Formula, Space group, System, experiment, Functional, Remark, Result
monoclinic C2SiTi, Cm, pressurized to 4 GPa, -, DFT (PBE), -, maximum first-shell bond length around titanium 2.065 Å; volumetric change -2.116 %
M'-YTaO4, P2/c, at 7.5 GPa, -, BLYP, doubtful, conduction-band effective mass 1.77 m₀
TaTiSi2, Cmmm, -, -, DFT (PBEsol), -, cell volume per atom 15 Å^3/atom
In2AlP2As, P3m1, -, -, DFT-LDA, -, Debye temperature from elastic constants 323.2 K
cobalt nickel bromide (CoNiBr4), -, "sheet, both in-plane lattice constants changed by +2.25%", -, HSE06 hybrid DFT, -, maximum local spin moment 2.639 μ_B
rhombohedral Bi3S6Sb, R3m, -, -, SCAN, doubtful: it includes the strain energy of another functional's geometry, ΔHf -0.3 eV/atom
orthorhombic GeSSeSn, Pmc21, under uniaxial strain of +1.5% in the [001] direction, -, DFT-LDA, -, cell volume per atom 23 Å^3/atom
β-GaInO3, -, under uniaxial strain of -0.5% in the [010] direction, "unstrained GaInO3 (β-Ga2O3 type, C2/m): band gap = 3.3 eV (approximate)", HSE06@PBE, -, theoretical lowest direct band-gap energy E_dir 3.459 eV
trigonal titanium tungsten aluminum carbide (TiW3Al2C2), P3m1, -, -, r2SCAN+rVV10, -, N(E) within ~0.4 eV of EF 0.425 states/eV per atom
trigonal niobium zirconium carbide (NbZrC2), P3m1, -, -, WC, doubtful: it includes the strain energy of another functional's geometry, ΔHf -0.3 eV/atom
VOBrI, -, "sheet, on the lattice of NbOBrI", -, DFT (PBE), -, net spin moment 0.2 μB per atom
TiMoSe4, P-6m2, +2% uniaxial strain along [0001], -, PBE+rVV10L, doubtful, N(E) within ~0.2 eV of EF 0.230 states/eV per atom